[r²SCAN] Si, Al_Si-O_i, charge -1, C1 but nearly Cs symmetry, atom: the defect's O, with 1 Si and 1 Al as neighbours: single-atom spring constant k_max along the stiffest direction with all other atoms clamped = 60.0 eV/Å², intermediate principal value of the onsite force-constant tensor Φ_ii (all other atoms clamped) = 3.01 eV/Å², on-site IFC (softest axis, other atoms fixed) = 0.77 eV/Å²
[r²SCAN] α-Al2O3 in R-3c, C_O-C_O, charge -2, C1 symmetry, atom: the defect's C with the shorter distance to its nearest Al, with 4 Al and 1 C as neighbours: single-atom spring constant k_max along the stiffest direction with all other atoms clamped = 34.8 eV/Å², intermediate principal value of the onsite force-constant tensor Φ_ii (all other atoms clamped) = 26.5 eV/Å², on-site IFC (softest axis, other atoms fixed) = 9.61 eV/Å²
[r²SCAN] beta-Si3N4, C_Si-Vac_Si, charge -4, C1 symmetry, atom: the defect's C, with 3 N as neighbours (remark: the structure may be metastable in r2SCAN; further local modes may be missing): single-atom spring constant k_max along the stiffest direction with all other atoms clamped = 73.5 eV/Å², intermediate principal value of the onsite force-constant tensor Φ_ii (all other atoms clamped) = 22.8 eV/Å², on-site IFC (softest axis, other atoms fixed) = 16.1 eV/Å²
[r²SCAN] 4H-SiC in P63mc, interstitial Si, 4H polytype, charge 0, Cs symmetry, atom: the defect's Si, with 3 C and 5 Si as neighbours (remark: further local modes may be missing): single-atom spring constant k_max along the stiffest direction with all other atoms clamped = 37.2 eV/Å², intermediate principal value of the onsite force-constant tensor Φ_ii (all other atoms clamped) = 20.4 eV/Å², on-site IFC (softest axis, other atoms fixed) = 15.2 eV/Å²